AM05 run on Pb7 Se1 Te6 (I4/mmm), neutral point defect Te_{Pb} (site 2 of 4), 28-site supercell, all Δμ = 0 relative to the elemental phases (remark: doubtful: it includes the strain energy of another functional's geometry) finished: energy of formation = 1.32 eV
optB88-vdW run on TiNbV4 (F-43m), neutral V-on-Ti antisite, 24-atom cell, from the pure elements finished: energy of formation = 0.27 eV
DFT (PBEsol) run on Bi1 K1 P2 S6 (P2_1), neutral point defect V_{P} (site 2 of 2), 40-site supercell, all Δμ = 0 relative to the elemental phases finished: energy of formation = 2.18 eV
DFT (PBEsol) run on As1 B4 P3 (P3m1), neutral point defect V_{B} (site 3 of 4), 32-site supercell, all Δμ = 0 relative to the elemental phases finished: energy of formation = 2.03 eV
r²SCAN+D3(BJ) run on Ag3 As2 Fr1 Rb2 (R-3m), neutral point defect V_{Rb}, 32-site supercell, all Δμ = 0 relative to the elemental phases finished: energy of formation = 2.35 eV
DFT (PBEsol) run on Au2 Ca3 Ga7 (C2/m), neutral point defect H_{i}, 36-site supercell, all Δμ = 0 relative to the elemental phases finished: energy of formation = 0.26 eV
DFT (r2SCAN) run on Ba2 Cd1 H6 (I4/mmm), neutral point defect V_{Ba}, 45-site supercell, all Δμ = 0 relative to the elemental phases finished: energy of formation = 6.13 eV
DFT (PBEsol) run on Sr4SnP (P4/mmm), neutral P vacancy, 24-atom cell, from the pure elements finished: energy of formation = 3.57 eV
DFT (PBEsol) run on Ti5ZnAl4 (P4/mmm), neutral Zn vacancy, 40-atom cell, from the pure elements finished: energy of formation = 2.24 eV
r²SCAN+SOC run on In1 Pd1 Ti6 (Pm-3), neutral point defect Ti_{Pd}, 32-site supercell, all Δμ = 0 relative to the elemental phases finished: energy of formation = 2.27 eV
DFT (PBEsol) run on Al1 H5 K2 (P4/mmm), neutral point defect Cu_{i}, 32-site supercell, all Δμ = 0 relative to the elemental phases finished: energy of formation = 2.19 eV
optB88-vdW run on V8W5 (R-3m), neutral V vacancy (14-fold site), 52-atom cell, V-rich (remark: doubtful: it includes the strain energy of another functional's geometry) finished: energy of formation = 2.25 eV
DFT (PBEsol) run on BaGa (R-3m), neutral Ba interstitial, 28-atom cell, Ba-rich finished: energy of formation = 1.24 eV
rev-vdW-DF2 run on Ag3 Al5 (P2/m), neutral point defect Ag_{Al} (next to 3 Ag and 9 Al), Ag-rich limit, 32-atom supercell (remark: doubtful: it includes the strain energy of another functional's geometry) finished: energy of formation = 0.02 eV
vdW-DF2 run on As4 Bi1 La5 (R-3m), neutral point defect V_{La} (site 1 of 3), 40-site supercell, all Δμ = 0 relative to the elemental phases (remark: doubtful: it includes the strain energy of another functional's geometry) finished: energy of formation = 5.64 eV
DFT (PBEsol) run on La1 Ru1 (P6_3/mmc), neutral point defect Xe_{i}, 32-site supercell, all Δμ = 0 relative to the elemental phases (remark: doubtful) finished: energy of formation = 5.34 eV
DFT (r2SCAN) run on B2 Ga1 In1 N4 (I-42m), neutral point defect Ga_{B}, 72-site supercell, all Δμ = 0 relative to the elemental phases (remark: doubtful: the cell isn't fully relaxed) finished: energy of formation = -0.50 eV
DFT (PBEsol) run on Ca1 In2 O6 Ti1 (R3), neutral point defect In_{Ca}, 40-site supercell, all Δμ = 0 relative to the elemental phases finished: energy of formation = 4.28 eV
hybrid DFT (HSE06) run on Sc3 Si5 (P1), neutral point defect V_{Si} (6-fold site), Si-rich limit, 32-atom supercell (remark: doubtful: it includes the strain energy of another functional's geometry) finished: energy of formation = 1.11 eV
PET-OMAD-S (machine-learned potential) run on In2 Ru1 (P4/mmm), neutral point defect V_{In}, In-rich limit, 24-atom supercell finished: energy of formation = 2.22 eV
DFT (r2SCAN) run on Hf1 N6 Nb2 V3 (P3m1), neutral point defect Hf_{Nb} (site 2 of 2), 48-site supercell, all Δμ = 0 relative to the elemental phases (remark: doubtful) finished: energy of formation = -0.63 eV
optPBE-vdW run on Ti3MoSi4 (Pmmm), neutral Mo vacancy, 32-atom cell, from the pure elements (remark: doubtful: it includes the strain energy of another functional's geometry) finished: energy of formation = 0.74 eV
MACE-MPA-0+D3(BJ) (machine-learned potential) run on Hf1 Se3 Te1 Zr1 (C2/m), neutral point defect Hf_{Zr} (next to 6 Se), 36-site supercell, all Δμ = 0 relative to the elemental phases finished: energy of formation = -0.07 eV
DFT (PBEsol) run on As1 Ga4 Sb3 (Cm), neutral point defect V_{As} (site 1 of 2), 32-site supercell, all Δμ = 0 relative to the elemental phases finished: energy of formation = 2.69 eV